Relaxed structures from a DFT study of these cases:
- a Ga vacancy with added H near the interface of Al2O3 on GaN(0001)
- a Ga vacancy near the interface of Al2O3 on GaN(0001)

They can include metastable forms and reference structures, such as a clean host or a free molecule. Learned potentials proposed many of the starting structures, and made any amorphous part.

A periodic cell (Al52Ga74H5N75O79), relaxed in r2SCAN:
285
Lattice="11.4785 0 0 -0.4415 11.47 0 -0.3313 -0.3754 23.6772" pbc="T T T"
N 7.861 5.502 0.037
N 0.792 10.092 0.029
N 8.739 2.462 0.107
N 2.525 4.012 0.077
N 10.953 4.791 0.121
N 6.961 8.557 0.146
N 6.539 0.177 0.225
N 0.335 1.693 0.184
N 4.748 6.269 0.166
N 1.683 7.067 0.245
N 3.905 9.37 0.185
N 10.044 7.836 0.287
N 9.153 10.893 0.28
Ga 5.16 1.489 0.669
Ga 2.158 2.201 0.695
Ga 7.354 3.743 0.673
Ga 2.543 10.632 0.738
Ga 8.299 0.737 0.847
Ga 10.473 3.014 0.766
Ga 4.311 4.473 0.75
Ga 1.223 5.249 0.799
Ga 9.575 6.008 0.802
Ga 6.554 6.754 0.771
Ga 3.48 7.577 0.813
Ga 0.341 8.362 0.827
Ga 5.669 9.833 0.822
Ga 10.966 11.342 0.79
Ga 8.682 9.086 0.88
N 5.188 1.448 2.658
N 2.113 2.212 2.661
N 10.502 2.98 2.717
N 7.397 3.734 2.674
N 4.307 4.495 2.712
N 1.227 5.271 2.74
N 6.53 6.792 2.731
N 3.436 7.567 2.748
N 2.54 10.629 2.7
N 10.954 11.381 2.731
N 8.287 0.698 2.773
N 9.612 6.02 2.751
N 0.353 8.337 2.76
N 8.72 9.094 2.8
N 5.649 9.861 2.757
Ga 3.431 0.945 3.332
Ga 0.356 1.705 3.349
Ga 5.641 3.22 3.332
Ga 6.507 0.19 3.366
Ga 8.728 2.489 3.369
Ga 2.548 3.984 3.359
Ga 10.943 4.756 3.388
Ga 7.841 5.504 3.361
Ga 4.761 6.279 3.357
Ga 1.672 7.052 3.391
Ga 10.058 7.81 3.387
Ga 6.954 8.573 3.405
Ga 3.867 9.362 3.363
Ga 0.796 10.117 3.396
Ga 9.179 10.886 3.389
N 6.517 0.182 5.316
N 3.425 0.95 5.283
N 0.354 1.703 5.3
N 8.744 2.469 5.327
N 5.646 3.227 5.293
N 2.54 3.994 5.319
N 10.945 4.754 5.342
N 7.85 5.518 5.313
N 4.758 6.294 5.311
N 1.664 7.051 5.333
N 10.059 7.812 5.33
N 6.96 8.59 5.347
N 3.864 9.356 5.308
N 0.783 10.113 5.337
N 9.18 10.878 5.33
Ga 5.183 1.449 5.947
Ga 4.316 4.503 5.925
Ga 6.529 6.795 5.95
Ga 11.393 -0.08 5.99
Ga 8.292 0.677 5.96
Ga 2.106 2.207 5.966
Ga 10.516 2.962 5.978
Ga 7.41 3.737 5.951
Ga 1.226 5.274 5.992
Ga 9.614 6.032 5.968
Ga 3.428 7.573 5.952
Ga 0.342 8.336 6.013
Ga 8.744 9.092 5.969
Ga 5.624 9.87 5.96
Ga 2.541 10.639 5.977
N 11.29 0.024 7.879
N 8.285 0.663 7.915
N 5.192 1.465 7.894
N 2.106 2.213 7.933
N 10.524 2.961 7.942
N 7.422 3.733 7.901
N 4.32 4.515 7.871
N 9.596 6.005 7.92
N 6.539 6.807 7.896
N 3.428 7.57 7.902
N 0.304 8.172 7.899
N 8.754 9.081 7.923
N 5.631 9.873 7.909
N 2.689 10.69 7.857
N 1.225 5.258 7.965
Ga 8.746 2.442 8.539
Ga 5.64 3.24 8.505
Ga 2.583 3.982 8.548
Ga 4.767 6.302 8.492
Ga 6.976 8.605 8.519
Ga 3.83 9.358 8.547
Ga 6.501 0.193 8.554
Ga 3.418 0.927 8.586
Ga 0.373 1.658 8.636
Ga 10.914 4.759 8.581
Ga 7.839 5.523 8.56
Ga 1.677 7.085 8.588
Ga 10.076 7.793 8.592
Ga 9.213 10.857 8.581
H 0.821 9.937 9.672
N 5.634 3.253 10.432
N 4.781 6.319 10.415
N 6.485 0.244 10.501
N 3.402 0.925 10.544
N 8.743 2.445 10.477
N 2.606 3.969 10.51
N 7.812 5.526 10.523
N 10.064 7.742 10.55
N 6.99 8.659 10.45
N 3.854 9.368 10.487
N 9.218 10.877 10.527
N 0.352 1.631 10.632
N 10.879 4.74 10.557
N 1.701 7.021 10.573
N 0.807 9.992 10.697
Ga 7.395 3.712 11.05
Ga 1.229 5.207 11.007
Ga 10.477 2.924 11.139
Ga 4.381 4.555 11.073
Ga 6.511 6.863 11.075
Ga 3.49 7.582 11.096
Ga 8.774 9.103 11.097
Ga 5.636 9.916 11.059
Ga 8.279 0.663 11.173
Ga 5.151 1.521 11.168
Ga 2.129 2.21 11.213
Ga 2.567 10.617 11.221
Ga 9.53 6.009 11.277
Ga 0.327 8.19 11.285
Ga -0.525 11.28 11.307
H 8.311 0.606 12.707
O 1.102 5.028 12.84
O 6.589 7.383 12.838
O 4.798 1.938 12.943
O 7.319 3.367 12.875
O 4.776 4.779 12.916
O 3.884 7.505 12.896
O 9.079 8.966 12.928
O 5.342 9.992 12.877
O 1.835 2.454 13.052
O 10.394 3.002 13.079
O 9.035 6.13 13.138
O -0.251 10.72 13.102
O 2.566 10.843 13.102
O 0.225 7.85 13.184
Al 5.605 3.311 13.743
Al 8.147 7.673 13.668
Al 0.505 3.59 13.793
Al 5.301 8.378 13.809
Al 8.728 2.903 13.885
Al 4.03 6.062 13.923
Al 0.839 6.372 13.949
Al 4.178 10.889 13.938
Al 10.57 9.211 14.079
Al 1.133 11.154 14.311
Al 2.836 2.412 14.538
O 8.647 1.331 14.75
O -0.293 5.23 14.829
O 2.429 6.196 14.766
Al 9.338 5.735 14.917
O 6.966 8.621 14.856
O 5.526 0.474 15.014
O 4.115 3.607 14.996
O 4.256 9.419 14.974
O 5.085 6.854 15.066
O 9.646 7.625 15.106
O 0.41 0.796 15.174
O 3.03 0.759 15.233
O 6.645 2.981 15.228
O 8.974 4.015 15.187
O 0.712 9.639 15.236
O 9.44 10.248 15.224
Al 10.139 0.506 15.37
O 1.352 3.156 15.366
Al 7.017 1.178 15.592
O 7.529 5.942 15.654
Al 7.956 9.643 15.948
Al 6.501 7.318 16.13
Al 7.458 4.223 16.291
Al 4.49 0.847 16.502
Al 2.42 6.497 16.512
Al 0.619 1.976 16.637
Al -0.161 5.063 16.634
O 7.247 11.097 16.56
Al 4.343 3.97 16.726
Al 4.069 9.163 16.664
O 10.318 1.441 16.845
O 2.583 8.223 16.846
O 0.744 6.496 16.899
Al 0.977 9.114 16.892
O 9.729 5.827 16.962
Al 9.62 7.613 17.022
O 7.968 8.273 17.087
O 6.141 1.446 17.208
O 3.81 2.377 17.283
O 5.92 4.531 17.37
O 3.228 5.221 17.417
O 5.326 8.059 17.351
O 10.768 8.906 17.436
O -0.021 3.554 17.512
O 3.972 10.758 17.459
O 8.499 3.824 17.776
Al 9.557 2.464 18.03
Al 7.14 0.375 18.081
O 1.501 1.396 18.117
O 1.555 9.864 18.476
Al 9.057 5.365 18.698
O 8.487 1.195 18.762
Al 3.3 2.33 18.974
O 9.695 7.229 19.004
Al 5.068 7.683 19.066
Al 10.263 9.307 19.119
Al 1.525 -0.014 19.209
Al 5.89 4.645 19.2
O 2.129 3.683 19.347
O 8.673 10.127 19.349
O 5.9 10.801 19.252
O -0.636 11.024 19.312
Al 0.305 3.473 19.389
O 10.704 4.965 19.449
Al 2.924 5.326 19.374
O 4.645 6.017 19.422
O 3.743 8.818 19.422
Al 4.085 10.66 19.359
O 10.558 2.201 19.507
O 1.671 6.648 19.458
O 3.392 0.612 19.599
Al 9.855 0.505 19.679
O 4.805 3.278 19.67
O 7.532 5.215 19.705
Al 1.94 8.452 19.65
Al -0.197 6.672 19.816
O 6.496 8.098 19.936
Al 7.106 9.693 19.865
O 0.112 8.508 20.078
O 1.576 -0.273 21.136
O 6.728 2.091 21.34
O 0.533 3.628 21.311
O 3.041 5.142 21.301
O 3.974 10.627 21.323
O 9.317 0.633 21.412
O 3.4 2.293 21.548
O 5.803 4.777 21.53
O 2.037 8.656 21.469
Al 5.237 2.945 21.556
O 8.959 3.862 21.578
O 10.783 6.323 21.557
O 7.235 9.764 21.634
Al 3.162 0.464 21.675
Al 7.6 5.136 21.651
O 8.019 6.925 21.724
O 4.825 7.647 21.74
O 10.019 9.267 21.734
Al 0.471 9.597 21.761
Al 8.343 2.137 21.896
Al 2.231 3.65 21.867
Al 10.604 4.524 21.917
Al 6.628 8.073 21.887
Al 4.475 5.901 21.981
Al 3.662 9.009 22.009
Al 9.626 7.53 22.139
Al 8.758 10.482 22.141
H -0.02 1.298 22.839
H 6.244 -0.228 22.881
H 1.347 6.717 22.902
N 3.092 0.517 23.646
N 5.259 2.871 23.646

A periodic cell (Al52Ga74H5N75O79, charge +1, net moment 1 μB), relaxed in r2SCAN:
285
Lattice="11.4785 0 0 -0.4415 11.47 0 -0.3313 -0.3754 23.6772" pbc="T T T"
N 7.859 5.501 0.038
N 0.793 10.091 0.036
N 8.738 2.462 0.106
N 2.525 4.011 0.074
N 10.951 4.79 0.12
N 6.961 8.556 0.148
N 6.538 0.176 0.224
N 0.334 1.692 0.185
N 4.749 6.267 0.165
N 1.683 7.065 0.248
N 3.905 9.368 0.186
N 10.044 7.835 0.291
N 9.153 10.893 0.284
Ga 5.161 1.489 0.661
Ga 2.158 2.201 0.686
Ga 7.353 3.742 0.667
Ga 4.311 4.471 0.744
Ga 2.545 10.631 0.732
Ga 8.297 0.738 0.841
Ga 10.472 3.014 0.758
Ga 1.222 5.245 0.791
Ga 9.573 6.006 0.795
Ga 6.554 6.753 0.766
Ga 3.482 7.574 0.806
Ga 0.341 8.359 0.823
Ga 5.67 9.832 0.816
Ga 10.965 11.342 0.786
Ga 8.681 9.086 0.875
N 5.188 1.448 2.656
N 2.112 2.211 2.66
N 10.5 2.979 2.714
N 7.396 3.733 2.673
N 4.307 4.494 2.711
N 1.226 5.266 2.738
N 9.611 6.017 2.749
N 6.53 6.79 2.73
N 3.438 7.564 2.746
N 2.542 10.627 2.705
N 10.953 11.38 2.736
N 8.285 0.699 2.771
N 0.354 8.334 2.766
N 8.72 9.093 2.8
N 5.652 9.86 2.756
Ga 3.434 0.949 3.317
Ga 0.355 1.71 3.335
Ga 5.641 3.22 3.323
Ga 4.764 6.275 3.349
Ga 3.874 9.356 3.348
Ga 6.506 0.19 3.357
Ga 8.726 2.49 3.361
Ga 2.549 3.982 3.35
Ga 10.941 4.754 3.378
Ga 7.84 5.501 3.353
Ga 1.677 7.044 3.375
Ga 10.053 7.804 3.371
Ga 6.955 8.57 3.396
Ga 0.796 10.116 3.374
Ga 9.171 10.887 3.375
N 6.515 0.182 5.314
N 3.425 0.951 5.281
N 0.352 1.706 5.297
N 8.743 2.47 5.325
N 5.645 3.227 5.291
N 2.54 3.988 5.317
N 10.944 4.753 5.34
N 7.849 5.517 5.311
N 4.759 6.292 5.309
N 1.668 7.043 5.329
N 10.057 7.809 5.327
N 6.965 8.588 5.345
N 3.87 9.351 5.304
N 0.784 10.111 5.347
N 9.176 10.878 5.327
Ga 11.384 -0.074 5.926
Ga 5.186 1.452 5.936
Ga 7.409 3.738 5.944
Ga 4.317 4.501 5.918
Ga 6.531 6.794 5.943
Ga 3.434 7.566 5.94
Ga 0.343 8.322 5.937
Ga 5.634 9.869 5.947
Ga 2.554 10.637 5.907
Ga 8.286 0.682 5.95
Ga 2.105 2.207 5.96
Ga 10.51 2.966 5.969
Ga 1.226 5.263 5.979
Ga 9.61 6.025 5.957
Ga 8.743 9.091 5.961
N 2.756 10.705 7.828
N 11.24 0.073 7.853
N 8.286 0.668 7.911
N 5.18 1.457 7.89
N 2.098 2.21 7.933
N 10.52 2.957 7.939
N 7.419 3.735 7.899
N 4.316 4.512 7.867
N 9.602 6.014 7.916
N 6.543 6.81 7.893
N 3.43 7.568 7.899
N 0.292 8.101 7.868
N 8.76 9.086 7.921
N 5.634 9.878 7.902
N 1.218 5.26 7.96
Ga 8.738 2.449 8.543
Ga 5.641 3.242 8.504
Ga 2.582 3.986 8.548
Ga 4.778 6.293 8.491
Ga 6.973 8.605 8.519
Ga 6.504 0.2 8.556
Ga 3.428 0.981 8.609
Ga 10.905 4.755 8.587
Ga 7.836 5.521 8.562
Ga 1.716 7.037 8.608
Ga 10.019 7.779 8.617
Ga 3.883 9.327 8.561
Ga 9.158 10.858 8.599
Ga 0.371 1.71 8.66
H 0.821 9.93 9.68
N 5.633 3.252 10.427
N 4.782 6.319 10.413
N 6.99 8.663 10.449
N 6.486 0.245 10.5
N 3.397 0.924 10.548
N 8.742 2.445 10.479
N 2.604 3.97 10.508
N 7.813 5.528 10.522
N 3.852 9.368 10.486
N 9.219 10.877 10.531
N 0.351 1.632 10.638
N 10.876 4.741 10.559
N 1.7 7.022 10.575
N 10.063 7.746 10.556
N 0.804 9.991 10.701
Ga 1.226 5.203 11.019
Ga 7.393 3.714 11.054
Ga 4.382 4.555 11.078
Ga 6.512 6.864 11.082
Ga 3.495 7.58 11.107
Ga 8.767 9.105 11.116
Ga 5.639 9.92 11.072
Ga 8.275 0.668 11.184
Ga 5.156 1.522 11.175
Ga 2.13 2.214 11.23
Ga 10.471 2.928 11.156
Ga 2.571 10.616 11.235
Ga 9.527 6.006 11.293
Ga 0.324 8.184 11.306
Ga -0.531 11.283 11.326
H 8.313 0.591 12.715
O 1.1 5.029 12.846
O 6.591 7.392 12.839
O 4.796 1.935 12.94
O 7.317 3.363 12.872
O 4.78 4.78 12.915
O 3.886 7.507 12.899
O 9.08 8.963 12.935
O 5.331 10.001 12.88
O 1.834 2.455 13.057
O 10.391 3.002 13.084
O 9.037 6.129 13.142
O -0.248 10.714 13.104
O 2.56 10.836 13.1
O 0.227 7.843 13.186
Al 5.604 3.307 13.75
Al 8.145 7.672 13.683
Al 0.501 3.594 13.808
Al 5.301 8.387 13.821
Al 8.721 2.905 13.896
Al 4.037 6.063 13.927
Al 0.844 6.37 13.965
Al 4.169 10.902 13.953
Al 10.568 9.205 14.101
Al 1.133 11.147 14.325
Al 2.835 2.406 14.546
O 8.651 1.328 14.748
O -0.288 5.22 14.834
O 2.439 6.191 14.766
Al 9.342 5.735 14.929
O 6.966 8.628 14.86
O 5.534 0.481 15.017
O 4.119 3.601 14.994
O 4.255 9.426 14.98
O 5.089 6.86 15.066
O 9.649 7.628 15.106
O 3.043 0.743 15.219
O 0.414 0.789 15.185
O 6.655 2.982 15.225
O 8.975 4.018 15.191
O 0.706 9.626 15.235
O 9.438 10.251 15.229
Al 10.14 0.508 15.381
O 1.357 3.149 15.369
Al 7.025 1.179 15.599
O 7.532 5.949 15.65
Al 7.955 9.648 15.956
Al 6.503 7.322 16.137
Al 7.457 4.228 16.293
Al 4.501 0.848 16.509
Al 2.429 6.504 16.512
Al 0.619 1.984 16.648
Al -0.153 5.077 16.644
O 7.251 11.104 16.568
Al 4.34 3.97 16.728
Al 4.074 9.169 16.672
O 10.317 1.458 16.846
O 2.593 8.226 16.846
O 0.742 6.529 16.868
Al 0.974 9.092 16.894
O 9.732 5.83 16.961
Al 9.618 7.615 17.033
O 7.966 8.274 17.088
O 6.145 1.454 17.212
O 3.806 2.375 17.277
O 5.917 4.535 17.365
O 3.221 5.218 17.416
O 5.328 8.061 17.354
O 10.762 8.911 17.438
O -0.001 3.568 17.516
O 3.977 10.763 17.466
O 8.498 3.83 17.777
Al 9.547 2.466 18.038
Al 7.139 0.379 18.089
O 1.508 1.4 18.123
O 1.552 9.859 18.474
Al 9.055 5.368 18.703
O 8.486 1.197 18.77
Al 3.291 2.325 18.968
O 9.692 7.226 19.003
Al 5.068 7.683 19.069
Al 10.267 9.316 19.12
Al 1.529 -0.017 19.208
Al 5.886 4.644 19.197
O 5.902 10.802 19.258
O -0.634 11.031 19.31
Al 0.306 3.476 19.392
O 2.131 3.683 19.356
Al 2.922 5.327 19.377
O 4.642 6.017 19.422
O 1.665 6.649 19.449
O 3.743 8.819 19.428
O 8.677 10.131 19.357
Al 4.088 10.66 19.367
O 10.558 2.206 19.506
O 10.701 4.967 19.455
O 3.391 0.61 19.603
Al 9.858 0.509 19.684
O 4.802 3.276 19.665
O 7.528 5.216 19.705
Al 1.939 8.452 19.651
Al -0.201 6.674 19.822
O 6.497 8.099 19.939
Al 7.109 9.694 19.868
O 0.108 8.511 20.081
O 1.577 -0.277 21.139
O 6.726 2.086 21.341
O 0.53 3.626 21.314
O 3.037 5.146 21.302
O 3.975 10.627 21.328
O 9.321 0.635 21.416
Al 5.235 2.943 21.547
O 5.8 4.774 21.53
O 2.035 8.651 21.473
O 3.402 2.292 21.552
O 8.956 3.862 21.578
Al 7.597 5.135 21.646
O 10.783 6.325 21.562
O 7.236 9.763 21.639
Al 3.162 0.463 21.672
O 8.019 6.923 21.727
O 4.827 7.646 21.743
O 10.022 9.267 21.743
Al 0.471 9.595 21.762
Al 8.342 2.137 21.893
Al 2.231 3.649 21.86
Al 10.602 4.524 21.912
Al 6.629 8.072 21.885
Al 4.474 5.9 21.979
Al 3.661 9.007 22.006
Al 9.625 7.531 22.141
Al 8.76 10.482 22.141
H -0.021 1.295 22.841
H 6.243 -0.229 22.88
H 1.347 6.716 22.904
N 3.091 0.515 23.649
N 5.259 2.87 23.648

A periodic cell (Al52Ga74H5N75O79, charge +2), relaxed in r2SCAN:
285
Lattice="11.4785 0 0 -0.4415 11.47 0 -0.3313 -0.3754 23.6772" pbc="T T T"
N 0.794 10.088 0.032
N 8.738 2.46 0.109
N 2.527 4.007 0.075
N 10.951 4.789 0.115
N 7.861 5.497 0.054
N 6.539 0.172 0.228
N 0.335 1.691 0.182
N 4.751 6.262 0.172
N 1.685 7.062 0.245
N 6.963 8.551 0.154
N 3.906 9.364 0.183
N 10.043 7.833 0.293
N 9.153 10.89 0.281
Ga 5.157 1.48 0.66
Ga 2.159 2.197 0.682
Ga 7.353 3.736 0.667
Ga 4.31 4.466 0.745
Ga 2.544 10.626 0.724
Ga 8.299 0.733 0.838
Ga 10.475 3.014 0.752
Ga 1.223 5.244 0.784
Ga 9.58 6.006 0.793
Ga 6.555 6.749 0.769
Ga 3.482 7.573 0.803
Ga 0.343 8.359 0.815
Ga 5.669 9.827 0.814
Ga 10.966 11.339 0.778
Ga 8.684 9.085 0.874
N 5.185 1.445 2.662
N 2.111 2.209 2.66
N 10.501 2.979 2.712
N 7.396 3.733 2.679
N 4.306 4.493 2.717
N 1.226 5.268 2.735
N 6.53 6.79 2.736
N 3.437 7.564 2.746
N 2.54 10.626 2.699
N 10.952 11.381 2.728
N 8.285 0.698 2.772
N 9.613 6.02 2.753
N 0.354 8.335 2.758
N 8.721 9.094 2.802
N 5.648 9.859 2.758
Ga 3.43 0.941 3.321
Ga 0.356 1.703 3.338
Ga 5.642 3.216 3.325
Ga 6.51 0.186 3.359
Ga 8.732 2.485 3.362
Ga 2.546 3.98 3.351
Ga 10.944 4.751 3.378
Ga 7.845 5.5 3.356
Ga 4.762 6.274 3.352
Ga 1.674 7.047 3.378
Ga 10.06 7.808 3.375
Ga 6.957 8.571 3.398
Ga 3.869 9.357 3.351
Ga 0.794 10.117 3.377
Ga 9.179 10.886 3.378
N 6.512 0.185 5.314
N 3.415 0.95 5.284
N 0.347 1.708 5.295
N 8.739 2.474 5.323
N 5.64 3.228 5.292
N 2.535 3.994 5.315
N 10.941 4.757 5.338
N 7.848 5.522 5.313
N 4.756 6.294 5.308
N 1.663 7.052 5.328
N 10.057 7.818 5.328
N 6.959 8.592 5.344
N 3.86 9.355 5.304
N 0.776 10.117 5.33
N 9.174 10.883 5.325
Ga 5.175 1.448 5.94
Ga 7.405 3.741 5.949
Ga 4.31 4.504 5.923
Ga 6.526 6.799 5.949
Ga 3.427 7.57 5.946
Ga 11.382 -0.07 5.978
Ga 8.286 0.683 5.955
Ga 2.096 2.212 5.966
Ga 10.508 2.969 5.974
Ga 1.221 5.275 5.986
Ga 9.612 6.037 5.964
Ga 0.343 8.338 5.989
Ga 8.739 9.099 5.966
Ga 5.621 9.872 5.952
Ga 2.536 10.635 5.956
N 2.685 10.683 7.844
N 11.279 0.036 7.87
N 8.283 0.668 7.908
N 5.176 1.456 7.886
N 2.096 2.216 7.93
N 10.519 2.965 7.935
N 7.417 3.738 7.897
N 4.317 4.513 7.866
N 9.603 6.019 7.914
N 6.542 6.81 7.891
N 3.43 7.569 7.895
N 0.312 8.173 7.884
N 8.755 9.089 7.918
N 5.628 9.876 7.899
N 1.222 5.265 7.957
Ga 8.744 2.447 8.546
Ga 5.638 3.239 8.511
Ga 4.773 6.298 8.496
Ga 6.976 8.605 8.525
Ga 6.501 0.193 8.558
Ga 3.403 0.937 8.6
Ga 2.583 3.984 8.556
Ga 10.913 4.762 8.592
Ga 7.84 5.526 8.569
Ga 1.69 7.077 8.599
Ga 10.067 7.805 8.607
Ga 3.842 9.35 8.552
Ga 9.206 10.862 8.592
Ga 0.367 1.666 8.651
H 0.81 9.943 9.67
N 5.632 3.255 10.425
N 4.782 6.32 10.412
N 6.987 8.664 10.448
N 6.481 0.246 10.494
N 3.395 0.926 10.54
N 8.742 2.449 10.477
N 2.604 3.972 10.508
N 7.812 5.531 10.52
N 10.063 7.75 10.548
N 3.851 9.37 10.479
N 9.214 10.883 10.528
N 0.348 1.635 10.632
N 10.877 4.746 10.555
N 1.699 7.026 10.567
N 0.8 9.995 10.694
Ga 1.227 5.21 11.02
Ga 7.392 3.717 11.058
Ga 4.379 4.557 11.082
Ga 6.509 6.867 11.088
Ga 3.49 7.584 11.105
Ga 8.767 9.11 11.114
Ga 5.632 9.919 11.071
Ga 8.273 0.669 11.18
Ga 5.149 1.522 11.172
Ga 2.124 2.214 11.227
Ga 10.474 2.931 11.156
Ga 2.562 10.615 11.231
Ga 9.528 6.015 11.293
Ga 0.325 8.193 11.302
Ga -0.53 11.284 11.327
H 8.291 0.598 12.713
O 1.102 5.034 12.843
O 6.593 7.395 12.839
O 4.8 1.936 12.935
O 7.32 3.365 12.87
O 4.785 4.782 12.911
O 3.889 7.508 12.894
O 9.082 8.965 12.93
O 5.331 10.003 12.877
O 1.833 2.458 13.053
O 10.392 3.007 13.079
O 9.038 6.131 13.137
O -0.251 10.722 13.107
O 2.559 10.837 13.095
O 0.228 7.846 13.18
Al 5.606 3.307 13.749
Al 8.149 7.676 13.684
Al 0.502 3.599 13.806
Al 5.302 8.391 13.821
Al 8.723 2.906 13.897
Al 4.04 6.065 13.925
Al 4.166 10.905 13.95
Al 0.848 6.376 13.963
Al 10.571 9.209 14.099
Al 1.135 11.145 14.326
Al 2.834 2.405 14.543
O 8.658 1.326 14.742
O -0.284 5.224 14.831
O 2.442 6.192 14.764
Al 9.346 5.736 14.924
O 6.968 8.63 14.859
O 5.54 0.482 15.011
O 4.121 3.601 14.986
O 4.256 9.429 14.976
O 5.091 6.863 15.064
O 9.649 7.627 15.104
O 3.05 0.74 15.211
O 0.423 0.785 15.199
O 6.661 2.981 15.22
O 8.981 4.019 15.19
O 0.709 9.62 15.233
O 9.442 10.251 15.23
Al 10.147 0.509 15.383
O 1.358 3.15 15.367
Al 7.03 1.177 15.595
O 7.537 5.951 15.648
Al 7.958 9.649 15.955
Al 6.506 7.323 16.135
Al 7.461 4.229 16.287
Al 4.507 0.847 16.502
Al 2.433 6.505 16.51
Al -0.145 5.083 16.64
O 7.255 11.106 16.567
Al 0.622 1.991 16.651
Al 4.337 3.97 16.718
Al 4.078 9.17 16.668
O 10.319 1.472 16.845
O 0.745 6.539 16.862
O 2.6 8.225 16.851
Al 0.976 9.082 16.891
O 9.738 5.83 16.966
Al 9.618 7.614 17.028
O 7.969 8.276 17.09
O 6.147 1.455 17.209
O 3.805 2.374 17.265
O 5.915 4.536 17.352
O 3.219 5.215 17.418
O 5.331 8.061 17.354
O 10.763 8.907 17.438
O 0.018 3.581 17.522
O 3.98 10.764 17.465
O 8.495 3.831 17.777
Al 9.535 2.462 18.042
Al 7.135 0.377 18.087
O 1.517 1.411 18.134
O 1.555 9.855 18.474
Al 9.057 5.367 18.702
O 8.482 1.191 18.775
Al 3.271 2.315 18.946
O 9.692 7.222 19.011
Al 5.071 7.679 19.066
Al 10.269 9.315 19.116
Al 1.53 -0.022 19.208
Al 5.885 4.639 19.174
O 5.903 10.798 19.258
O -0.632 11.031 19.305
Al 0.306 3.472 19.391
O 2.134 3.68 19.372
Al 2.922 5.326 19.374
O 4.646 6.012 19.426
O 1.663 6.645 19.45
O 3.747 8.815 19.438
O 8.681 10.127 19.374
Al 4.09 10.657 19.362
O 10.554 2.205 19.505
O 10.693 4.959 19.479
O 3.393 0.608 19.609
Al 1.94 8.449 19.649
Al 9.859 0.506 19.684
O 4.804 3.272 19.657
O 7.521 5.209 19.705
Al -0.201 6.673 19.825
O 6.498 8.093 19.943
Al 7.108 9.69 19.868
O 0.109 8.512 20.084
O 1.577 -0.28 21.14
O 0.531 3.613 21.32
O 3.037 5.147 21.308
O 3.98 10.625 21.331
O 9.324 0.633 21.42
O 6.722 2.075 21.353
Al 5.232 2.937 21.519
O 5.801 4.761 21.55
O 2.036 8.645 21.474
O 3.415 2.29 21.565
O 8.952 3.857 21.583
Al 7.595 5.125 21.627
O 10.79 6.326 21.57
O 7.233 9.756 21.644
Al 3.167 0.459 21.661
O 8.017 6.91 21.736
Al 2.234 3.644 21.849
O 4.831 7.638 21.753
O 10.022 9.261 21.75
Al 0.472 9.589 21.753
Al 8.343 2.13 21.889
Al 10.602 4.522 21.895
Al 6.629 8.064 21.879
Al 4.477 5.893 21.977
Al 3.664 9.002 21.996
Al 9.625 7.526 22.138
Al 8.76 10.476 22.133
H -0.016 1.296 22.837
H 6.243 -0.236 22.883
H 1.352 6.714 22.901
N 3.092 0.512 23.65
N 5.262 2.863 23.669
